Calculated properties

formula	system	theory	remark	result
aqueous [Ce(H2PO2)(H2O)7]²⁺	dodecahedral, doublet, ligand bound by 1 O; ligand, in any protonation state: hypophosphite	ωB97M-V/SMD//B3LYP-D4 with no outer waters	-	Wiberg bond order of the Ce–O bond to the ligand 0.49; lowest Ce–OH2 Wiberg bond index 0.28; highest Wiberg bond index (WBI) between Ce and a coordinated water molecule 0.31
stack of 6 WSe₂ monolayers in AbA CaC AbA BcB AbA BcB order	sites labeled bottom to top, uppercase for anions and lowercase for cations	DFT (LDA)	not checked against measurements	VBM energy with the top-side vacuum level set to zero -5.101 eV; E_CBM − E_vac (top side) -4.163 eV